Simulation summary

r2SCAN meta-GGA run on V5InC2 [Immm], (013) surface finished: work function = 3.88 eV
HSE06 with spin-orbit coupling where it matters, averaged at 300 K, over all directions run on orthorhombic Sr2Ge [Pnma] finished: mean hole mass in HSE06 = 0.52 mₑ
r2SCAN meta-GGA run on Sn5Te6(0001) slab [R-3m, rhombohedral] finished: surface energy = 0.06 J/m2
r2SCAN meta-GGA run on MgPt7Ge2 [I4/mmm] finished: energy of formation = -0.51 eV/atom
r2SCAN meta-GGA run on Rb2Ti2O5 [C2/m, monoclinic], temperature: 300 finished: lattice thermal conductivity along c at 300 K by the Boltzmann equation in r2SCAN = 1.19 W/(m K)
r2SCAN meta-GGA run on AgCuCdSiS4 [I-4, tetragonal] finished: net moment = 0.00 μB/atom
r2SCAN meta-GGA run on Sr4Cu2O7 [P2_1/c, monoclinic] finished: electronic permittivity by r2SCAN = 6.64
r2SCAN meta-GGA run on FeCo4Ga [C2/m, monoclinic] finished: net moment = 1.65 μB/atom
r2SCAN meta-GGA run on Sn2Te5 [R-3m, rhombohedral] finished: shear modulus = 16 GPa, Young's modulus = 44 GPa
r2SCAN+rVV10 run on chalcopyrite CuGaS2(111) slab [I-42d, tetragonal] (remark: may be polar) finished: surface energy = 0.90 J/m2
r2SCAN+U run on CoSn(PO4)2 [C2/m, monoclinic], temperature: 300, grain: 50 (remark: without scattering by spins) finished: lattice thermal conductivity in its best direction at 300 K by the Boltzmann equation in r2SCAN+U = 8.85 W/(m K), mean lattice thermal conductivity with one isotope of each element at 300 K by the Boltzmann equation in r2SCAN+U = 7.21 W/(m K), lattice thermal conductivity along a at 300 K by the Boltzmann equation in r2SCAN+U = 7.46 W/(m K), lattice thermal conductivity along b at 300 K by the Boltzmann equation in r2SCAN+U = 8.85 W/(m K), lattice thermal conductivity along c at 300 K by the Boltzmann equation in r2SCAN+U = 5.02 W/(m K)
r2SCAN meta-GGA run on ordered Hf0.25Ti0.75O2 [P-1, triclinic] finished: density = 6.09 g/cm³, energy above competing phases = 50 meV/atom, cohesive energy = 6.99 eV/atom
r2SCAN+rVV10 run on Zr10Sn3Bi3 [P-62m, hexagonal] finished: density = 8.54 g/cm³, energy above competing phases = 7 meV/atom, cohesive energy = 5.43 eV/atom, states at Fermi level = 0.62 per eV per atom
HSE06 hybrid DFT run on Li2Tl2GeTe4 [Fmm2, orthorhombic] finished: calculated band gap = 0.99 eV
r2SCAN+rVV10 run on Sc5Si2Sb2(100) slab [Cmce, orthorhombic] finished: surface energy = 0.88 J/m2
r2SCAN+rVV10 run on MgBeGe2As4 [I-4, tetragonal] finished: energy of formation = -0.25 eV/atom